Computed values

Calculations on cubic molybdenum(III) chloride (MoCl3) [#221] (under 1.5 GPa pressure) with r²SCAN (remark: doubtful) yield an imaginary refractive index (193 nm) of 1.534.

With GGA-PBEsol, we obtain for IrAsS [Pmn21] an imaginary refractive index (193 nm) of 2.241.

With GGA-PBEsol, we obtain for monoclinic Au2AgK2FrP2 [#12] an imaginary refractive index (193 nm) of 1.147.

With GGA-PBEsol, we obtain for double perovskite strontium aluminum tantalate [#225] ((110)-plane biaxial strain: +1.5%) (remark: doubtful: two programs disagree under PBEsol) an imaginary refractive index (193 nm) of 0.673.